{"compound": "AlN(0001) slab in which three of every four top aluminum atoms carry NH2 and the fourth carries NH3", "system": "reaction N-H* + Mo(MeCp)(CO)2(NO) → N-Mo(CO)2(NO)* + MeCpH (Mo(MeCp)(CO)2(NO) = dicarbonyl(methylcyclopentadienyl)(nitrosyl)molybdenum), surface cell area 1.00 nm²", "method": "r2SCAN+rVV10", "remark": "not checked against measurements; the gaseous product is hardly bound there; the polar slab has an unscreened field", "reaction energy with the products still adsorbed, referenced to the separated reactants [eV]": 2.03}